Computed values

formula; space group; system; functional; remark; result
HgZn3S3Te; P3m1, trigonal; P_Te center, 1 out of 4; HSE12s; doubtful; "theoretical widest gap near the Fermi level 0.825 eV; net spin moment of the cell 0.000 μB; largest spin moment on one atom 0.000 μB"
L12 TaCo3; Pm-3m, cubic; Sb_Co center, 1 out of 24; vdW-DF2; -; density of states within about 0.4 eV of the Fermi level 0.998 states/eV per atom
LaSc5Al4; P4/mmm, tetragonal; -; GGA-PBEsol; -; density of states within about 0.4 eV of the Fermi level 0.673 states/eV per atom
Ba2Mg2Ga; C2/c, monoclinic; neutral Ga_Mg center, 40-atom supercell, referenced to the pure elements; rMS-RPBEl; doubtful: it includes the strain energy of another functional's geometry; formation energy -0.72 eV
GeSi2(110) surface; I4_1/amd, tetragonal; H-terminated 8.3 Å slab; HSE06 hybrid DFT; -; theoretical band gap 2.10 eV
ZrTa2; P63/mmc; -; HSE06 hybrid DFT; -; density of states within about 0.4 eV of the Fermi level 1.323 states/eV per atom
BaMgAl2Si(100) surface; Imm2, orthorhombic; film 9.0 angstroms in thickness; GGA-PBEsol; -; work function 3.16 eV
Rb2ZnGe; Cmcm; (010) surface, 7.8 Å film; vdW-DF2; doubtful: it includes the strain energy of another functional's geometry; surface energy 0.47 J/m²
CoIr5Cu2Al6; Pm, monoclinic; -; HSE06 hybrid DFT; doubtful: it includes the strain energy of another functional's geometry; formation energy -0.29 eV per atom
Rh3AuZn4; Pmmm, orthorhombic; Li_Zn center (next to 4 Au and 4 Rh), 1 out of 16; HSE06 hybrid DFT; -; substitution energy 0.17 eV
HgPo (mercury polonide); P3_121, trigonal; (10-10) facet, film 5.3 angstroms in thickness; HSE06 hybrid DFT; -; theoretical band gap 0.96 eV
Tl2ZrBr6; C2/m, monoclinic; Zn_Tl center, 1 out of 8; r2SCAN meta-GGA; -; "theoretical widest gap near the Fermi level 2.540 eV; theoretical gap between filled and empty levels 0.291 eV"
davemaoite (monocalcium silicate); Pm-3m, cubic; Ti_Ca center, 1 out of 8; HSE06 hybrid DFT; -; substitution energy 3.07 eV
Ti3Cr2Si3; P6_3/mcm, hexagonal; neutral V_Si center, periodic cell with 32 atoms; HSE06 hybrid DFT; doubtful: the average over energy may be far from the value at the Fermi level itself, and can even change the other way; density of states within about 0.4 eV of the Fermi level 0.459 states/eV per atom
PbO2; Pnma; Te substituting for Pb, 1 in 8; optB86b-vdW; -; density of states within about 0.4 eV of the Fermi level 0.132 states/eV per atom
TaTi2O6; P42/mnm; (001) surface, 8.9 Å film; HSE06 hybrid DFT; doubtful: it includes the strain energy of another functional's geometry; surface energy 1.09 J/m²
Zr2RuZn(110) surface; P4/mmm, tetragonal; film 4.6 angstroms in thickness; HISS; doubtful: it includes the strain energy of another functional's geometry; surface energy 1.97 J/m²
NiTa2O6; P42/mnm; Mn substituting for Ta, 1 in 8; r2SCAN+rVV10; doubtful: the moment doesn't fit the electron count, so bands are partly filled on this k-mesh; "theoretical widest gap near the Fermi level 1.472 eV; theoretical gap between filled and empty levels 0.000 eV"
VOF (vanadium(III) oxyfluoride); P4_12_12, tetragonal; (001) facet, film 4.6 angstroms in thickness; r2SCAN meta-GGA; -; ionization potential 3.56 eV
Rh4PdAl5(110) surface; P4/mmm, tetragonal; film 8.3 angstroms in thickness; r2SCAN meta-GGA; -; work function 4.83 eV
CrMnSb2O8; Cmmm; -; HSE06 hybrid DFT; not the ground state; net magnetic moment 0.58 μB per atom
Ni8In(100) surface; I4/mmm, tetragonal; film 7.6 angstroms in thickness; BEEF-vdW; -; work function 4.60 eV
Rh3Ga4; R-3m, rhombohedral; Ir_Rh center (14-fold site), 1 out of 12; r2SCAN+SOC; -; substitution energy 0.64 eV
Hf6MnZn5(001) surface; Immm, orthorhombic; film 13.7 angstroms in thickness; r2SCAN meta-GGA; -; density of states within about 0.2 eV of the Fermi level 0.696 states/eV per atom